First-principles data

We ran LC-ωPBE-D3(BJ)/SMD//B3LYP-D4 on Si-H cleavage by OH⁻(aq) in Si(SiH3)3-H (cluster model for Si) (4 additional explicit water molecules, 1 M etchant, associative mechanism) (remark: this method missed its lab check) and found that its Gibbs energy barrier at 25 °C (largest rise from the reactants or any minimum reached first) is 78.5 kJ/mol and its log10 of the Eyring rate per bond in s⁻¹ (25 °C, 1 mol/L of etchant) is -1.0.
We ran r²SCAN+rVV10 on a surface N atom (bonded to H and 3 Ga; level with the adsorbate-free surface's top heavy atom) beside reacted H2O2 (split into HO2 (on Ga) and H (on N)) on GaN(10-10) (clean surface) (surface coverage 1.01 nm⁻²) (remark: other products may be lower) and found that its bond length N-H is 1.02 Å, its shortest bond length N-Ga is 1.94 Å and its longest bond length N-Ga is 1.96 Å.
When a surface Al atom (bonded to F and 4 O, and to I of the adsorbate; 1.9 Å below the adsorbate-free surface's top heavy atom) beside intact adsorbed SiH2I2 on a-Al2O3 (7.2 F/nm²) (surface coverage 0.90 nm⁻²) is calculated with r²SCAN ΔSCF on r²SCAN+rVV10 geometries (remark: its lab check passed, but had no case like this; one small patch, and a learned potential made the glass; the surface is metastable, as it has a lower form; its calibration, in a metal, may not carry over), the core-level Al 2p3/2 binding energy (from the vacuum level of the adsorbate-free surface, calibrated to one measured line) is 81.78 eV.
We ran rev-vdW-DF2 on the band of the C-H stretch of CH bonded to two C and W (mixed with the C-H stretch of CH bonded to two C and two W; the 3rd highest in wavenumber of 3 such; one mode per cell) at the reacting site after the step aniline → NHPh* + H* (aniline dissociates at a bond to H) on bare tungsten (110) substrate (cell covering 1.1 square nanometres) (remark: the product may have lower forms) and found that its mean length of the stretching bonds is 1.102 Å.
When Co replacing Zn in cubic zinc(II) sulfide (chemical potentials referenced to the elemental phases) is calculated with HSE06 (remark: a hybrid suits this metal reservoir poorly; not checked against measurements), the formation energy with Fermi level in mid gap is 0.08 eV, the most stable charge with Fermi level in mid gap is 0.00 e, the formation energy with Fermi level at valence band top (charge 0) is 0.08 eV and the formation energy with Fermi level at valence band top (charge -1) is 3.11 eV.
When the reaction Pt(CH3)3(Cp)* → Pt(cyclo[CCHCHCHCH])(CH3)3* + H* on Pt(111) is calculated with r²SCAN+rVV10//rev-vdW-DF2 (remark: the same calculation in rev-vdW-DF2 missed its lab check; the barrier may be too low, as DFT didn't follow the whole path), the activation barrier from the adsorbed reactant is 0.63 eV and the energy of the transition state relative to the gas-phase reactant is -1.03 eV.
When an O atom (bonded to 4 Zn at 1.91 to 2.09 Å) in amorphous indium zinc oxide with an atomic In:Zn ratio of 1:1 (quenched sample no. 7, free of defects) is calculated with HSE06 on r²SCAN geometries (remark: such values missed their lab check; a learned potential made the glass; the sign means little, as η is near 1), the quadrupole coupling C_Q of ¹⁷O is -2.21 MHz.
We ran LAK on r²SCAN geometries on a Ga atom (with a share of the trapped electrons; neighbours O at 1.86, 1.95 and 2.01 Å; nearest metal Zn at 2.42 Å; 1.7 Å from the defect) at an O vacancy with one H 2.3 Å away (charge -1; as H on metal; the missing O was bonded to 2 Ga and 1 Zn; the metals nearest to the vacant site are Zn at 1.2 Å, Ga at 1.7 Å, Ga at 2.5 Å, Ga at 3.0 Å and Ga at 3.1 Å) in amorphous gallium zinc oxide with an atomic Ga:Zn ratio of 2:1 (remark: such values missed their lab check; a learned potential made the glass; metals trap two of the electrons) and found that its quadrupole coupling C_Q of ⁷¹Ga is -34.2 MHz and its field-gradient asymmetry η is 0.29.
When R3m-structured InGaZnO4 with 7.7×10²⁰ Pb atoms per cubic centimeter in place of 6.25% of its In atoms (crystal with separate Ga and Zn layers, neutral dopants in a periodic supercell, undoped r2SCAN lattice parameters, without SOC) is calculated with TASK on r²SCAN geometries (remark: not checked against measurements), the calculated mean energy of the majority-spin Pb s level in the gap (above the valence band edge) is 1.54 eV, the calculated bottom of the majority-spin Pb s level in the gap (above the valence band edge) is 1.41 eV, the calculated top of the majority-spin Pb s level in the gap (above the valence band edge) is 1.56 eV, the filling of the majority-spin Pb s level in the gap is 100 % and the share on Pb of the majority-spin Pb s level in the gap is 36 %.
When an O atom (bonded to 1 Ti at 2.00 Å and 2 Hf at 2.00 to 2.04 Å; 4.1 Å from the defect's centre; 2.0 Å into the amorphous HfO2 from the electrode's outer plane) at a C vacancy (2.0 Å into the electrode from the electrode's outer plane) in a stack of amorphous HfO2 film with Ti3AlC(001) top and bottom electrodes is calculated with LAK ΔSCF on r²SCAN geometries (remark: atoms' shifts narrowly missed their lab check; one small model of the interface; the stack's own moments are left out), the core-level O 1s binding-energy shift (relative to the same atom without the defect) is -0.05 eV.
We ran PBEsol on HSE06 geometries on a H–Al defect pair (H_i–Al_Hf) in polar orthorhombic hafnium dioxide in #29 (charge -1, spin 1/2, about C1 symmetry, nucleus: Hf with 7 O at 2.04 to 2.26 Å, 3.22 Å from the atom with the most spin) (remark: this charge is never the stable one; the electron may be partly the host's own) and found that its net spin on the atom (in its Voronoi cell) is 0.198 electrons.
We ran HSE06 on interstitial Ge in BN in F-43m (in the lowest form on its migration path) (remark: not checked against measurements) and found that its relaxation volume (charge 0) is 20.9 Å³.
We ran transition-state theory on HSE06-D3(BJ)//r²SCAN+rVV10 with a CCSD(T) cluster correction on the etch step (*O)3Si(SH) + HF(g) + H2O(g) → (*O)3SiF + H2O(g) + H2S(g) (HF replacing SH, with H2O as the proton's relay) on hydroxylated (101) face of α-cristobalite (SiO2) bearing 4.9 Q³ silanols per nm² (computational cell spanning 1.63 nm² in the surface plane) (remark: r2SCAN+rVV10 missed its lab check on barriers) and found that its log10 of the rate constant of crossing the barrier in s⁻¹ (from the adsorbed state, 25 °C) is -12.7, its log10 of the rate constant of crossing the barrier in s⁻¹ (from the adsorbed state, 250 °C) is -2.2 and its log10 of the rate constant of crossing the barrier in s⁻¹ (from the adsorbed state, 600 °C) is 3.3.
We ran HSE06 at r²SCAN's lattice on a Hf–Al defect pair (Hf_Y–Al_Y) in cubic yttrium(III) oxide in #206 (C1 geometry, q = -1) and found that its mean distance from Al to 2 O neighbours (for the defect's Al) is 1.776 Å.
When isolated H2 molecule on an unsupported 1H-MoS2 monolayer containing a vacancy of one Mo together with all six of its S neighbours (at the transition state for permeation) is calculated with HSE06-D3(BJ) on r²SCAN+rVV10 geometries (remark: the gas bonds to the opening on its way, and may stay there; the molecule splits and forms again on the way; the molecule can also react with the sheet), the net spin moment is 6 μB and the calculated gap between the filled and empty levels at Γ (in a periodic sheet of 74 atoms) is 0.71 eV.
When an O atom (of a hydroxyl; neighbours In at 2.10 Å (which has 5 O), Zn at 2.24 Å (4 O), In at 2.28 Å (6 O); H at 0.975 Å; 0.97 Å from the defect) at interstitial H (charge -1; as a hydroxyl; nearest metals Ga at 2.5 Å, In at 2.6 Å, In at 2.7 Å, Zn at 2.8 Å and In at 2.8 Å) in amorphous In-Ga-Zn-O (In:Ga:Zn = 3:1:1) is calculated with r2SCAN (remark: not checked against measurements; a learned potential made the glass; it may ionize in a larger cell; metals trap two of the electrons, and in HSE06 such forms are almost never as stable as charge +1; without the cell's charged background, about 0.2 eV higher per unit of positive charge; with the core hole its sign may differ), the initial-state O 1s binding-energy shift (relative to its element's mean in the defect-free film) is 0.59 eV and the initial-state O 1s binding-energy shift (relative to the same atom without the defect) is 0.42 eV.
When the reaction CHC(C)O* → CCO* + CH* on Al/Ru-terminated RuAl(110) is calculated with rev-vdW-DF2 (remark: not checked against measurements), the reaction energy (each species adsorbed separately) is -0.80 eV.
We ran ωB97M-V//r²SCAN+rVV10 on the reaction Zr* + 2 GaCl3(g) → [2 Ga in Zr's place, with 2 Cl adsorbed]* + ZrCl4(g) at a top Zr atom (originally bonded to 6 O) on bare (-111) surface of monoclinic ZrO2 (simulation cell with a 1.33 nm² cross-section parallel to the surface) (remark: not checked against measurements) and found that its reaction energy of the conversion is -0.73 eV.
We ran r²SCAN+rVV10 on initially bare Si(111)-(2×2) adatom–rest-atom surface after adsorption of 7.8 HCl per nm² (simulation cell with a 1.53 nm² cross-section parallel to the surface) (remark: a rebuilt layer, which a real surface needn't reach) and found that its mean Bader charge before the modification (lifted surface Si bonded to 2 Cl and 1 H of the added atoms) is -0.49 e, its mean Bader charge after the modification (lifted surface Si bonded to 2 Cl and 1 H of the added atoms) is 2.07 e, its mean length of the intact back bonds to Si before the modification (lifted surface Si bonded to 2 Cl and 1 H of the added atoms) is 2.389 Å and its mean length of the intact back bonds to Si after the modification (lifted surface Si bonded to 2 Cl and 1 H of the added atoms) is 2.368 Å.
When a Zn atom (bonded to 5 O; 2.79 Å from the defect) at an O vacancy (charge +2; the missing O was bonded to 1 In, 1 Ga and 2 Zn; nearest metals Ga at 2.1 Å, Zn at 2.4 Å, In at 2.6 Å, Zn at 2.8 Å and In at 3.1 Å) in amorphous In-Ga-Zn-O (In:Ga:Zn = 2:1:2) is calculated with r2SCAN (remark: not checked against measurements; a learned potential made the glass; includes a lasting rearrangement of the glass; without the cell's charged background, about 0.2 eV higher per unit of positive charge; with the core hole its sign may differ), the initial-state Zn 1s binding-energy shift (relative to its element's mean in the defect-free film) is -0.09 eV and the initial-state Zn 1s binding-energy shift (relative to the same atom without the defect) is 0.17 eV.
We ran HSE06 on interstitial hydrogen near the interface between SiO2 and Si(001) (depth 0.5 Å in Si (interface 1), bonded to 2 Si in charge state +1 and to 1 Si in charge state -1) (remark: one site in one model; this method missed its lab check) and found that its isotropic Si-29 hyperfine coupling of the atom with the most spin (charge state 0) is -243.0 MHz.
We ran HSE06 on r²SCAN geometries on a Zn atom (neighbours O at 1.87 and 1.90 Å; nearest metal Zn at 2.64 Å; 2.28 Å from the defect) with the most spin in its sphere at an O vacancy holding one H (charge 0; as H on metal; the missing O was bonded to 1 In and 3 Zn; nearest metals Zn at 2.0 Å, Zn at 2.3 Å, Zn at 2.3 Å, In at 2.4 Å and Zn at 2.7 Å) in amorphous indium zinc oxide with an atomic In:Zn ratio of 1:2 (remark: a learned potential made the glass; it may ionize in a larger cell; this form is never the stable one in HSE06) and found that its net s spin on the atom (in its PAW sphere) is 0.073 electrons, its net p spin on the atom (in its PAW sphere) is 0.058 electrons and its net d spin on the atom (in its PAW sphere) is 0.015 electrons.
When a surface O atom (bonded to 3 La, and to Al of the adsorbate; 0.3 Å below the adsorbate-free surface's top heavy atom; one of 2 alike) beside the adsorbed product of the step O-H* + O-AlMe(OiPr)* → (O)2Al(OiPr)* + CH4 (earlier: AlMe2(OiPr) monomer binds at O-H and loses Me as CH4) on hydroxylated h-La2O3(0001) with 10.0 OH nm⁻² (surface coverage 0.83 nm⁻²) is calculated with r²SCAN on r²SCAN+rVV10 geometries (remark: one of several forms of this termination; the surface is metastable, as it has a lower form; the product may have lower forms; a little less sure, as it converged slowly), the Bader charge of O (with the core hole, counting its charge) is -0.88 e.
We ran HSE06 on r²SCAN geometries on an O atom (of a hydroxyl; neighbours In at 2.23 Å (which has 6 O), In at 2.26 Å (6 O), In at 2.48 Å (6 O); H at 0.977 Å; 0.98 Å from the defect) at interstitial H (charge -1; as a hydroxyl; nearest metals In at 2.4 Å, In at 2.7 Å, In at 2.8 Å, Ga at 2.9 Å and In at 3.4 Å) in amorphous In-Ga-Zn-O (In:Ga:Zn = 10:1:1) (remark: such values missed their lab check; a learned potential made the glass; the structure isn't a minimum in HSE06; it may ionize in a larger cell; metals trap two of the electrons, and in HSE06 such forms are almost never as stable as charge +1; includes a lasting rearrangement of the glass) and found that its quadrupole coupling C_Q of ¹⁷O is -4.91 MHz and its field-gradient asymmetry η is 0.75.